Simulation summary

| Formula | Symmetry | System | measured | Method | Remark | EA [eV] |
|---|---|---|---|---|---|---|
| yttrium niobate | P2/c, No. 13 | (001) surface, 7.9 Å thick layer | - | DFT (PBE) | - | 3.48 |
| InGaAsBi | R3m | (11-20) surface, 4.4 Å film | - | HSE06+D4 | - | 3.38 |
| CaCl2-type calcium bromide | Pnnm, No. 58 | (001) surface, 6.5 Å thick layer | - | DFT (PBEsol) | - | 2.09 |
| α-quartz germanium dioxide | P3$_1$21, No. 152 | (0001) surface, 5.6 Å thick layer | - | DFT-LDA | - | 6.13 |
| 4H-SnS2 | P63mc | sheet, 3 layers | SnS2 (P-3m1): electron affinity 4.24 eV | PBE+D3(BJ) | - | 5.31 |
| antimony selenide | Pnma, No. 62 | 2D slab, layer count 2 | Sb2Se3 (Pnma): electron affinity 4.15 eV | PBE+D3 | - | 4.31 |
| PbCdSeTe | R3m, No. 160 | (11$\bar{2}$0) surface, 8.5 Å thick layer | - | r2SCAN meta-GGA | - | 3.75 |
| alpha-cristobalite silica | P4$_1$2$_1$2, No. 92 | (100) surface, 7.5 Å thick layer | SiO2 (amorphous): electron affinity 0.9 eV (298 K) | r2SCAN+rVV10 | - | 1.78 |
| Hf$_4$Zr$_2$Se$_7$S$_5$ | - | 2D slab | - | DFT (PBE) | - | 5.08 |
| zinc-blende SiGe | F-43m | (110) surface, 7.9 Å film, hydrogen-capped | - | DFT (PBE) | - | 3.29 |
| zincblende aluminum phosphide | F$\bar{4}$3m, No. 216 | (110) surface, 9.7 Å thick layer | - | rSCAN | - | 4.75 |
| Na3As-type sodium antimonide | - | (0001) surface, 9.5 Å thick layer | Na3Sb (hexagonal, P63/mmc): electron affinity 2.5 eV (n-type photocathode) | r2SCAN meta-GGA | - | 1.84 |
| CdZnSeTe | R3m, No. 160 | (11$\bar{2}$0) surface, 10.9 Å thick layer | - | revPBE+D3 | - | 3.74 |
| AlScGaN$_3$ | I4mm, No. 107 | (110) surface, 8.6 Å thick layer | - | PW91 | - | 2.65 |
| Sb$_2$Se$_2$Te | - | neutral vacancy on the selenium sublattice in a sheet, 35-site supercell | - | HSE06@PBE | - | 4.38 |
| 3C-SiC | F-43m | (110) surface, 12.3 Å film, hydrogen-capped | - | rVV10 | - | 3.25 |
| In$_3$Ga$_2$P$_2$As$_3$ | R3m, No. 160 | (11$\bar{2}$0) surface, 4.1 Å thick layer | - | DFT (PBEsol) | - | 3.71 |
| thortveitite-type indium disilicate | - | (110) surface, 5.2 Å thick layer | - | HSE06@PBE | - | 4.94 |
| ScBiSb$_2$Se$_2$Te$_4$ | - | 2D slab | - | r2SCAN+rVV10 | - | 4.35 |
| Sn3Se5S | R3 | sheet, 2 layers | - | PBE+D3(BJ) | doubtful | 5.31 |
| reidite (zirconium silicate) | I4$_1$/a, No. 88 | (001) surface, 10.6 Å thick layer | - | DFT-LDA | - | 3.83 |
| PbHfS$_3$ | Pnma, No. 62 | (010) surface, 7.6 Å thick layer | - | DFT (PBE) | - | 4.33 |
| ordered Hg$_{0.5}$Zn$_{0.5}$Se | P3m1, No. 156 | (11$\bar{2}$0) surface, 6.2 Å thick layer | - | HSE06 hybrid DFT | - | 3.92 |
| rubidium sulfide | - | slab model of the (111) surface, thickness of about 9 Å, with substitution of the outermost Rb by K | - | WC | - | 0.72 |
| Li$_2$VAlO$_4$ | - | slab model of the (100) surface, thickness ≈ 10 Å, indices referred to the ordered cell | - | HSE03 | - | 1.56 |
| B1 lead sulfide | - | (110) surface, 4.3 Å thick layer | PbS (Fm-3m): electron affinity 4.6 eV (300 K) | PW91 | - | 3.11 |
| ordered Mg$_{0.5}$Zn$_{0.5}$Se | P3m1, No. 156 | (11$\bar{2}$0) surface, 6.2 Å thick layer | - | DFT (PBE) | - | 3.51 |
| SbRhS$_4$ | - | 2D slab | - | DFT (PBE) | - | 5.46 |
| ordered GeTe$_{0.25}$S$_{0.75}$ | - | 2D slab | - | DFT (PBE) | - | 3.28 |
| silicon diphosphide | Pbam, No. 55 | 2D slab, layer count 3 | - | r2SCAN+D3(BJ) | - | 4.22 |
| WMo2S6 | Cm | sheet, 1 layer | - | DFT-LDA | - | 4.39 |
| In3GaSe3S | - | sheet | - | DFT (PBEsol) | doubtful | 4.38 |